{"formula": "AlLa₂O₆Sc", "sg": "I4/m, #87", "case": "ε_biax = +0.5% in the (100) plane", "xc": "PBEsol", "m_h* (harmonic average over directions) [m0]": 0.953, "E_strain [meV per atom]": 0.595, "average of the two in-plane principal stresses (tension taken as positive) [GPa]": 1.841}
{"formula": "ordered Sn₀.₅Si₀.₁₂₅Ge₀.₃₇₅", "sg": "Cm, #8", "xc": "PBEsol", "average DOS within approximately ±0.2 eV of the Fermi level [states/eV per atom]": 0.106}
{"formula": "ordered PbZr₀.₅Ti₀.₅O₃", "sg": "P4mm, #99", "case": "-3% uniaxial strain parallel to [110]", "xc": "PBEsol", "remark": "without LO-TO splitting", "highest-frequency Γ mode without LO–TO splitting [1/cm]": 789}
{"formula": "HfVW", "sg": "Imma, #74", "xc": "LDA", "average DOS within approximately ±0.2 eV of the Fermi level [states/eV per atom]": 1.073}